Simulation summary

* strontium monoxide (P6$_3$/mmc): DFT (r2SCAN) E$_{ST}$ (hole) 0.22 eV, self-trapped hole (STH) level above E$_v$ 1.01 eV
* Cs$_8$Zn$_8$Mo$_{12}$O$_{47}$(O$_2$) (P1): DFT (r2SCAN) E$_{ST}$ (hole) 1.23 eV, self-trapped hole (STH) level above E$_v$ 2.41 eV
* Rb$_2$BeH$_4$ (Pnma): DFT (r2SCAN) E$_{ST}$ (hole) 1.14 eV, self-trapped hole (STH) level above E$_v$ 3.57 eV
* K$_2$CaSnCl$_6$ (P2$_1$/c): r2SCAN+rVV10 E$_{ST}$ (hole) 1.03 eV, self-trapped hole (STH) level above E$_v$ 2.24 eV
* 2H-YCuO$_2$: DFT (r2SCAN) E$_{ST}$ (hole) 0.19 eV, self-trapped hole (STH) level above E$_v$ 0.75 eV
* Na$_2$Ca$_3$(O$_2$)$_4$ (C2/c): DFT (r2SCAN) E$_{ST}$ (hole) 1.22 eV, self-trapped hole (STH) level above E$_v$ 2.75 eV
* K$_8$Mg$_7$InOF$_{23}$ (P4mm): r2SCAN+rVV10 E$_{ST}$ (hole) 1.42 eV, self-trapped hole (STH) level above E$_v$ 2.91 eV
* K$_2$MgS$_2$ (Ibam): DFT (r2SCAN) E$_{ST}$ (hole) 0.29 eV, self-trapped hole (STH) level above E$_v$ 1.00 eV
* Cs3ReO5 (Cmcm): DFT (r2SCAN) E$_{ST}$ (hole) 1.28 eV, self-trapped hole (STH) level above E$_v$ 2.80 eV
* digallium trisulfide (P6$_3$cm): r2SCAN+rVV10 E$_{ST}$ (hole) 0.23 eV, self-trapped hole (STH) level above E$_v$ 0.69 eV
* K2GeF6 (P-3m1): DFT (r2SCAN) E$_{ST}$ (hole) 1.75 eV, self-trapped hole (STH) level above E$_v$ 4.30 eV, energy barrier for small-polaron hopping of holes 0.00 eV
* sodalite-type C4A3: DFT (r2SCAN) E$_{ST}$ (hole) 1.01 eV, self-trapped hole (STH) level above E$_v$ 2.08 eV, O-centered hole polaron level depth 2.08 eV
* NaSnOF$_3$ (Pnma): DFT (r2SCAN) E$_{ST}$ (hole) 1.61 eV, self-trapped hole (STH) level above E$_v$ 3.51 eV
* Li$_4$CaO$_3$ (R$\bar{3}$m): DFT (r2SCAN) E$_{ST}$ (hole) 0.43 eV, self-trapped hole (STH) level above E$_v$ 1.22 eV
* ordered Mg$_{0.25}$Zn$_{0.75}$O (P6$_3$mc): DFT (r2SCAN) (remark: no self-trapped carrier was found) E$_{ST}$ (hole) 0.00 eV
* Ba2Sr6Hf2Sn2O14SeS (C2): DFT (r2SCAN) E$_{ST}$ (hole) 0.23 eV, self-trapped hole (STH) level above E$_v$ 1.39 eV